Calculations on an O atom (neighbours Ga at 1.77 Å (which has 4 O), Ga at 1.79 Å (4 O)) in amorphous Ga-Zn oxide (Ga:Zn = 5:1) (defect-free, quenched sample 2, 1 eV broadening, energy scale calibrated to ZnO's measured peak) with LAK with a full core hole on r2SCAN geometries (remark: not checked against measurements; a learned potential made the glass) yield a peak cross-section of the O K-edge absorption (1st of 3 peaks) of 0.93 Mb, a peak cross-section of the O K-edge absorption (2nd of 3 peaks) of 0.81 Mb and a peak cross-section of the O K-edge absorption (3rd of 3 peaks) of 0.42 Mb.
Calculations on an In atom (bonded to 5 O; 3.78 Å from the defect) at an O vacancy holding two H (charge +2; as one H on metal and a hydroxyl; the missing O was bonded to 2 In, 1 Ga and 1 Zn; nearest metals Zn at 1.8 Å, Ga at 1.9 Å, In at 2.8 Å, In at 2.8 Å and In at 3.2 Å) in amorphous 3:2:1 indium-gallium-zinc oxide with HSE06 on r2SCAN geometries (remark: such values missed their lab check, which had only other elements; a learned potential made the glass) yield a quadrupole coupling C_Q of ¹¹⁵In of 287 MHz.
With PBEsol (partly with r2SCAN force constants) + T-matrix, we obtain for the point defect Ga$_{C}$ in C (space group No. 227) (charge -1) (remark: not checked against measurements) a lowest resonant phonon-scattering frequency (sharp or broad, from the scattering phase shifts) of 8.3 THz.
With PBEsol (partly with r2SCAN force constants) + T-matrix and Boltzmann transport, we obtain for the point defect N$_{O}$ in corundum-type Ga$_{2}$O$_{3}$ (charge +5, N relaxed off the site, like an interstitial beside a vacancy, no free-carrier scattering, 1e20 defects/cm³, 300 K, relaxation-time approximation) (remark: the same calculation in r2SCAN missed its lab check on dopants that give free carriers; the defect's scattering is probably a little low) a phonon frequency (below which 50% of the heat is carried) of 1.9 THz and a phonon mean free path (below which 50% of the heat is carried) of 50 nm.
With BEEF-vdW on rescaled rev-vdW-DF2 geometries, we obtain for O migration toward the interior of TiSi at its Si/Ti-terminated (210) facet (axes b < c < a, the most weakly bound atom of an adsorbed layer of 5.1 O atoms/nm² (5 per cell), with the others left on the surface, from its most stable site on the surface to that up to 2.15 Å deep) (remark: not checked against measurements; the saddle leads to a state with a displaced host atom) an overall barrier (without zero-point energy) of 1.87 eV.
Calculations on TS1 for aqueous HO$_{2}$⁻ oxidation of the Si-Si bond in the silicon cluster SiF$_{3}$-SiH$_{3}$ (3 further explicit waters, etchant at 1 mol/L, multistep oxidation; at this point: Si-O forms and 2 H transfers) with B3LYP-D4/C-PCM yield a Si-Si distance (bond to the leaving group) of 2.327 Å, a magnitude of the imaginary frequency of 135 cm-1, a Si-O distance (forming bond) of 2.268 Å and an angle between the forming bond and the bond to the leaving group of 84 degrees.
Calculations on the gas-phase dissociative ionization e⁻ + As(NH2)(OtBu)2 → As(NH2)(OtBu)⁺ + OtBu + 2 e⁻ with ωB97M-V//ωB97X-D3(BJ) (remark: not checked against measurements) yield a thermochemical threshold energy at 0 K of 9.57 eV.
With rev-vdW-DF2//r2SCAN+rVV10, we obtain for H2 adsorbed on bare hexagonal La2O3(0001) (coverage 0.83 per nm², intact) an adsorption energy (negative if bound) of -0.08 eV.
With PBEsol ΔSCF on r2SCAN+rVV10 geometries, we obtain for a surface Si atom (bonded to 3 Ni, and to N of the adsorbate; 0.3 Å above the adsorbate-free surface's top heavy atom) beside intact adsorbed Ta(NtBu)(NEt2)3 on NiSi(010) (clean surface, Pnma indexing, b = shortest axis) (coverage 0.44 per nm²) (remark: its lab check passed, but had no case like this; the thin slab distorts; the surface is metastable, as it has a lower form) a core-level Si 2p3/2 binding energy (from the Fermi level, calibrated to one measured line) of 100.16 eV and a core-level Si 2p3/2 binding-energy shift (relative to the substrate's own line) of 0.40 eV.
Calculations on zinc blende ZnO with Co on 8.33% of the cation sites (stress-free, one quasi-random Zn44Co4O48 cell) with r2SCAN+rVV10 (remark: the same calculation in HSE06 missed its lab check; an electronic state is unsure; a structure has almost no gap, so the k-mesh may be too coarse) yield a calculated band gap (counting any defect levels) of 0.0 eV.
Calculations on the ligand-exchange pathway from Ta(CH$_{3}$)$_{3}$Cl$_{2}$ + Zn(C$_{2}$H$_{5}$)$_{2}$ to Ta(C$_{2}$H$_{5}$)(CH$_{3}$)$_{2}$Cl$_{2}$ + Zn(C$_{2}$H$_{5}$)(CH$_{3}$) in the gas phase with ωB97M-V//ωB97X-D3(BJ) (remark: not checked against measurements; DFT didn't confirm the whole path) yield a transition-state enthalpy at 298 K (relative to the separated reactants, singlet path, step 2 of 2) of 11.0 kJ/mol.
Calculations on ZrO$_{2}$ (polar orthorhombic, No. 29) doped with La on 6.25% of cation sites and Cl on 3.12% of anion sites (stress-free, one quasi-random Zr30La2O62Cl2 cell, single domain, axis 1 the long one and 3 along the polarization as counted from fluorite) with PBEsol (remark: not checked against measurements) yield an elastic constant C11 of 323 GPa, an elastic constant C22 of 331 GPa, an elastic constant C33 of 318 GPa, an elastic constant C23 of 110 GPa, an elastic constant C13 of 94 GPa and an elastic constant C12 of 132 GPa.
With HSE06 ΔSCF on r2SCAN geometries, we obtain for an In atom (with a share of the trapped electrons; neighbours O at 2.11, 2.12 and 2.23 Å; H at 1.80 Å; nearest metal In at 2.99 Å; 1.53 Å from the defect) at an O vacancy holding one H (charge -1; as H on metal; the missing O was bonded to 4 In; nearest metals In at 1.5 Å, In at 2.1 Å, In at 2.2 Å, In at 2.5 Å and Zn at 3.7 Å) in amorphous 5:1:6 indium-gallium-zinc oxide (remark: not checked against measurements; a learned potential made the glass; it may ionize in a larger cell; metals trap two of the electrons, and in HSE06 such forms are almost never as stable as charge +1; without the cell's charged background, about 0.2 eV higher per unit of positive charge) a core-level In 3d binding-energy shift (relative to its element's mean in the defect-free film) of -0.62 eV.
Calculations on the (V$_{O}$ + Y$_{Al}$) complex in α-Al$_{2}$O$_{3}$ (space group No. 167) (in its lowest form at each charge) with DD-r2SCAN (remark: not checked against measurements) yield a transition level above valence band (+2/+1) of 4.35 eV, a pressure coefficient of the transition level's height above the valence band (+2/+1) of -16 meV/GPa and a pressure coefficient of the transition level's depth below the conduction band (+2/+1) of 67 meV/GPa.
With HSE06, we obtain for the (Y$_{Zr}$ + F$_{O}$) complex in ordered Hf$_{0.5}$Zr$_{0.5}$O$_{2}$ (space group No. 7) (polar orthorhombic phase, Hf and Zr in alternate (001) planes, charge +1, spin 1/2, on the O site with 1 Hf and 2 Zr at a mean 2.11 Å, about C1 symmetry, nucleus: Zr with 7 O at 1.99 to 2.27 Å, 3.11 Å from the atom with the most spin) (remark: a lower, rearranged state exists; the isotropic part lacks core polarization) an axial ⁹¹Zr hyperfine coupling b (A∥ = a + 2b) of -0.28 MHz.
With r2SCAN+rVV10//rev-vdW-DF2, we obtain for H stripping from AlH(N(CH$_{3}$)$_{2}$)* to Al(N(CH$_{3}$)$_{2}$)* + H* on Ni$_{2}$Al$_{3}$(10$\bar{1}$1) terminated by Al (remark: this method puts whole depositions too far uphill) a reaction energy (each species adsorbed separately) of 0.09 eV.
With TASK on r2SCAN geometries, we obtain for Cd-doped 3C-SiC (F-43m, 7.6×10²⁰ cm⁻³, 1.56% of Si sites substituted) (periodic array of neutral dopants, at the undoped r2SCAN lattice, no spin-orbit coupling) (remark: not checked against measurements; the valence band edge is ill-defined) a calculated mean energy of the lowest minority-spin impurity band in the gap (above the valence band edge) of 0.36 eV, a calculated bottom of the lowest minority-spin impurity band in the gap (above the valence band edge) of 0.18 eV, a calculated top of the lowest minority-spin impurity band in the gap (above the valence band edge) of 0.84 eV, a filling of the lowest minority-spin impurity band in the gap of 92 %, a share on Cd of the lowest minority-spin impurity band in the gap of 20 % and a share on Cd's neighbors of the lowest minority-spin impurity band in the gap of 41 %.
With HSE06, we obtain for the (Sn$_{Hf}$ + C$_{O}$) complex in m-HfO$_{2}$ (in its lowest form at each charge) (remark: its two charges lie on unlike sites or axes; not checked against measurements) a transition level above the valence band top at a hydrostatic volume change of -1.5% (+2/-2) of 3.037 eV, a transition level above the valence band top at a hydrostatic volume change of +1.5% (+2/-2) of 3.010 eV, a transition level above the valence band top at -2% biaxial strain in the (001) plane (+2/-2) of 3.103 eV, a transition level above the valence band top at +2% biaxial strain in the (001) plane (+2/-2) of 3.004 eV, a transition level above the valence band top at -1% strain under uniaxial stress along [100] (+2/-2) of 3.078 eV and a transition level above the valence band top at +1% strain under uniaxial stress along [100] (+2/-2) of 2.954 eV.
Calculations on a parallel bilayer of GaSe-type AlSe on GaSe in AbbA CaaC stacking (sites lettered from the bottom, anions in capitals, strained to a common lattice) with rev-vdW-DF2 (remark: not checked against measurements) yield a calculated band gap of 1.6 eV.
Calculations on the (S$_{N}$ + C$_{N}$) complex in wurtzite AlN (space group No. 186) (charge +1, spin 1/2, about Cs symmetry) with r2SCAN on HSE06 geometries yield a net spin on all the Al atoms of 0.13 electrons, a net spin on all the C atoms of 0.63 electrons, a net spin on all the N atoms of 0.17 electrons and a net spin on all the S atoms of 0.08 electrons.
Calculations on NbC (space group No. 225) (in tension along [110], other stresses relaxed) with r2SCAN yield a distance between the Nb-C neighbours that the load stretches most (at 0% tensile strain) of 2.241 Å, a distance between the Nb-C neighbours that the load stretches most (at 1% tensile strain) of 2.248 Å, a distance between the Nb-C neighbours that the load stretches most (at 2.5% tensile strain) of 2.260 Å, a distance between the Nb-C neighbours that the load stretches most (at 5% tensile strain) of 2.281 Å and a distance between the Nb-C neighbours that the load stretches most (at 7.5% tensile strain) of 2.302 Å.
Calculations on the gas-phase dipolar dissociation e⁻ + Fe(CO)$_{3}$(NH$_{3}$) → Fe(CO)$_{3}$⁻ + NH$_{3}$⁺ + e⁻ with CCSD(T)//ωB97X-D3(BJ) (remark: not checked against measurements; some of this molecule's thresholds have a large triples correction; spin-contaminated; a ground state's spin is unsure) yield a thermochemical threshold energy at 0 K of 9.80 eV.
Calculations on Mo diffusion along the (10-12)[1-210] symmetric tilt grain boundary in hcp Ru with PBEsol (remark: the same calculation in r2SCAN missed its lab check) yield an energy of the substitutional Mo above the most stable state of Mo there of 0.00 eV and an energy of the pair of substitutional Mo and a vacancy on Ru sites above the most stable state of Mo there of 1.76 eV.
With PBEsol on r2SCAN geometries, we obtain for Ti diffusion by exchange with a vacancy in Ta$_{2}$C (space group No. 164) (on Ta's site, paired with a vacancy of Ta) (remark: not checked against measurements; activation energies built on it missed their lab check) a migration barrier (within the (001) plane) of 3.38 eV, a upper bound on the migration barrier (in all three dimensions) of 5.83 eV and a top of the highest hop in which the guest moves (above the lowest guest-vacancy pair) of 2.65 eV.
With ωB97M-V//ωB97X-D3(BJ), we obtain for the reactant complex of the gas-phase protolysis MoO2(acac)2 + N2H4 → MoO2(NH2NH)(acac) + Hacac (singlet; Hacac: acetylacetone (enol), acac: acetylacetonate) (remark: not checked against measurements) an enthalpy at 298 K relative to the separated reactants of -34.2 kJ/mol.
With r2SCAN, we obtain for Si diffusion along the bcc-Mo Σ13 (510)[001] symmetrical tilt grain boundary (remark: this method missed its lab check; may depend on the cell's width) a migration barrier of the Si interstitial or interstitialcy (along [1-50]) of 4.40 eV.
Calculations on perovskite BaTiO3 with 2 La for Ba and 2 Ga for Ti in 8 formula units (one quasi-random cell, stress-free, space group Cm, pseudocubic axes a ≤ b ≤ c) with PBEsol on r2SCAN+rVV10 geometries (remark: not checked against measurements) yield a mean Born effective charge of Ti along a of 6.75 e, a mean Born effective charge of Ti along b of 6.27 e, a mean Born effective charge of Ti along c of 6.27 e, a mean Born effective charge of Ga along a of 3.49 e, a mean Born effective charge of Ga along b of 4.18 e and a mean Born effective charge of Ga along c of 4.18 e.
Calculations on W on Si's site in 3C-SiC (space group F-43m) (charge +1, 1 unpaired electron, no free-carrier scattering, 1e20 defects/cm³, 300 K, relaxation-time approximation) with HSE06 (partly with r2SCAN force constants) + T-matrix and Boltzmann transport (remark: the same calculation in r2SCAN missed its lab check on dopants that give free carriers; the defect's scattering is probably a little low; leaves out scattering by the defect's spin or reorientation; from a small supercell, whose images affect the defect strongly; the force constants are rough) yield a phonon frequency (below which 50% of the heat is carried) of 5.5 THz and a phonon mean free path (below which 50% of the heat is carried) of 110 nm.
Calculations on the reaction MoF$_{5}$* → MoF$_{4}$* + F* on Si-terminated Mo$_{3}$Si(110) precovered with 14.8 F per nm² (1.35 nm² cell) with harmonic transition-state theory on rev-vdW-DF2 (remark: this method missed its lab check on clean surfaces' barriers; the surface itself rearranges; an adsorbed state may be short-lived; the layer has a lower arrangement that the search missed; the layer rearranges into a higher form than its reference, and a lower one may exist; may include a further rebuilding of the surface; only an estimate, as no saddle converged; may be too fast, as any rise to the separated fragments isn't counted) yield a log10 of the forward rate constant in s⁻¹ (200 °C) of -5.5, a log10 of the forward rate constant in s⁻¹ (300 °C) of -2.5 and a log10 of the forward rate constant in s⁻¹ (400 °C) of -0.3.
With DD-r2SCAN, we obtain for Ga on Ge's site next to a vacancy of Ge in diamond-cubic Ge (space group Fd-3m) (in its lowest form at each charge) a lowest principal value of the elastic dipole (positive if it expands the crystal) (charge -2, Fermi level at the valence band top) of -10.5 eV, a middle principal value of the elastic dipole (positive if it expands the crystal) (charge -2, Fermi level at the valence band top) of -7.4 eV and a highest principal value of the elastic dipole (positive if it expands the crystal) (charge -2, Fermi level at the valence band top) of 0.3 eV.
Calculations on the reaction F(g) → F(surface) on F adsorbed on clean GaN(10$\bar{1}$0), coverage 8.1 nm⁻² (0.99 nm² cell) with RPBE//r2SCAN+rVV10 (remark: not checked against measurements; a rebuilt layer, which a real surface needn't reach) yield a mean reaction energy (from zero up to this coverage) of -4.19 eV.
Calculations on a C atom (in C2H6N; bonded to 3 H and N; one of 2 alike) of reacted SiMe3(NMe2) (split into C3H9Si (on O) and C3H9N (with CH3 from the slab, with no bond to the surface)) on (101) surface of α-cristobalite SiO$_{2}$ with OCH$_{3}$ at a coverage of 4.9 nm⁻² (coverage 0.61 per nm²) with r2SCAN+rVV10 (remark: other products may be lower) yield a shortest bond length C-H of 1.09 Å, a longest bond length C-H of 1.11 Å, a bond length C-N of 1.45 Å and a height above the adsorbate-free surface's top heavy atom of 1.3 Å.